Computed values

When a Zn atom (bonded to 3 O and 1 H; to 3 O without the defect; 1.73 Å from the defect) at an O vacancy holding one H (charge -1; as H on metal; the missing O was bonded to 4 Zn; nearest metals Zn at 1.6 Å, Zn at 1.7 Å, Zn at 1.7 Å, Zn at 2.2 Å and Zn at 3.5 Å) in amorphous Ga-Zn oxide (Ga:Zn = 1:5) is calculated with DFT (r2SCAN) (remark: not checked against measurements; a learned potential made the glass; metals trap two of the electrons, and in HSE06 such forms are almost never as stable as charge +1; without the cell's charged background, about 0.2 eV higher per unit of positive charge; with the core hole its sign may differ), the initial-state Zn 1s core-level shift (CLS) from the mean Zn binding energy in the defect-free film is 0.18 eV and the Zn 1s binding energy shift in the initial-state approximation, relative to the same atom without the defect is -0.47 eV.

We ran DFT (r2SCAN) on a Zn atom (bonded to 4 O; 3.79 Å from the defect) at an O vacancy holding one H (charge +1; as H on metal; the missing O was bonded to 2 In and 1 Zn; nearest metals Zn at 1.8 Å, In at 2.1 Å, In at 2.6 Å, In at 3.7 Å and Zn at 3.8 Å) in amorphous In-Zn oxide (In:Zn = 2:1) (remark: not checked against measurements; a learned potential made the glass; includes a lasting rearrangement of the glass; without the cell's charged background, about 0.2 eV higher per unit of positive charge; with the core hole its sign may differ) and found that its initial-state Zn 1s core-level shift (CLS) from the mean Zn binding energy in the defect-free film is 0.33 eV and its Zn 1s binding energy shift in the initial-state approximation, relative to the same atom without the defect is 0.22 eV.

When a Zn atom (bonded to 4 O; 3.49 Å from the defect) at an O vacancy with one H 2.3 Å away (charge +1; as H on metal; the missing O was bonded to 1 In, 1 Ga and 1 Zn; the metals nearest to the vacant site are In at 2.1 Å, Zn at 2.4 Å, Ga at 3.3 Å, In at 3.5 Å and Zn at 3.7 Å) in InGaZnO₄ (amorphous, low density, 5.24 g/cm³) is calculated with DFT (r2SCAN) (remark: not checked against measurements; a learned potential made the glass; includes a lasting rearrangement of the glass; without the cell's charged background, about 0.2 eV higher per unit of positive charge; with the core hole its sign may differ), the initial-state Zn 1s core-level shift (CLS) from the mean Zn binding energy in the defect-free film is -0.05 eV and the Zn 1s binding energy shift in the initial-state approximation, relative to the same atom without the defect is -0.06 eV.

We ran DFT (r2SCAN) on a Zn atom (bonded to 4 O; 3.52 Å from the defect) at an O vacancy holding two H (charge 0; as two H on metals; the missing O was bonded to 2 In and 2 Zn; nearest metals Zn at 2.1 Å, Zn at 2.1 Å, In at 2.2 Å, In at 2.8 Å and Zn at 3.2 Å) in a-In-Zn-O (cation ratio In:Zn = 1:5) (remark: not checked against measurements; a learned potential made the glass; with the core hole its sign may differ) and found that its initial-state Zn 1s core-level shift (CLS) from the mean Zn binding energy in the defect-free film is -0.03 eV and its Zn 1s binding energy shift in the initial-state approximation, relative to the same atom without the defect is -0.21 eV.

When a Zn atom (neighbours O at 1.88, 1.90 and 1.93 Å; nearest metal Zn at 2.84 Å; 2.27 Å from the defect) at an O vacancy (charge +2; the missing O was bonded to 1 Ga and 2 Zn; nearest metals Zn at 2.3 Å, Zn at 2.4 Å, Zn at 2.9 Å, Ga at 3.0 Å and Ga at 3.1 Å) in amorphous indium gallium zinc oxide with an atomic ratio of In:Ga:Zn = 1:3:6 is calculated with DFT (r2SCAN) (remark: not checked against measurements; a learned potential made the glass; includes a lasting rearrangement of the glass; without the cell's charged background, about 0.2 eV higher per unit of positive charge; with the core hole its sign may differ), the initial-state Zn 1s core-level shift (CLS) from the mean Zn binding energy in the defect-free film is 0.68 eV and the Zn 1s binding energy shift in the initial-state approximation, relative to the same atom without the defect is 0.66 eV.

When a Zn atom (bonded to 5 O; to 4 O without the defect; 3.90 Å from the defect) at an O vacancy (charge +2; the missing O was bonded to 2 In and 2 Zn; nearest metals In at 2.4 Å, Zn at 2.5 Å, Zn at 2.7 Å, In at 2.8 Å and Zn at 2.9 Å) in a-In-Zn-O (cation ratio In:Zn = 1:2) is calculated with DFT (r2SCAN) (remark: not checked against measurements; a learned potential made the glass; includes a lasting rearrangement of the glass; without the cell's charged background, about 0.2 eV higher per unit of positive charge; with the core hole its sign may differ), the initial-state Zn 1s core-level shift (CLS) from the mean Zn binding energy in the defect-free film is -0.15 eV and the Zn 1s binding energy shift in the initial-state approximation, relative to the same atom without the defect is 0.14 eV.

When a Zn atom (bonded to 5 O; 3.47 Å from the defect) at an O vacancy holding one H (charge +1; as H on metal; the missing O was bonded to 2 In and 2 Zn; nearest metals Zn at 1.8 Å, In at 2.2 Å, In at 2.2 Å, Zn at 2.9 Å and Zn at 3.5 Å) in amorphous In-Ga-Zn oxide (In:Ga:Zn = 5:1:3) is calculated with DFT (r2SCAN) (remark: not checked against measurements; a learned potential made the glass; without the cell's charged background, about 0.2 eV higher per unit of positive charge; with the core hole its sign may differ), the initial-state Zn 1s core-level shift (CLS) from the mean Zn binding energy in the defect-free film is 0.09 eV and the Zn 1s binding energy shift in the initial-state approximation, relative to the same atom without the defect is 0.17 eV.

When a Zn atom (neighbours O at 1.92, 1.96 and 1.97 Å; H at 1.87 Å; nearest metal In at 2.96 Å; 1.87 Å from the defect) at an O vacancy holding one H (charge +1; as H on metal; the missing O was bonded to 2 In and 1 Zn; nearest metals In at 2.0 Å, Zn at 2.1 Å, In at 2.1 Å, Zn at 2.9 Å and Ga at 3.6 Å) in amorphous In-Ga-Zn oxide (In:Ga:Zn = 2:1:2) is calculated with DFT (r2SCAN) (remark: not checked against measurements; a learned potential made the glass; without the cell's charged background, about 0.2 eV higher per unit of positive charge; with the core hole its sign may differ), the initial-state Zn 1s core-level shift (CLS) from the mean Zn binding energy in the defect-free film is 0.80 eV and the Zn 1s binding energy shift in the initial-state approximation, relative to the same atom without the defect is 0.97 eV.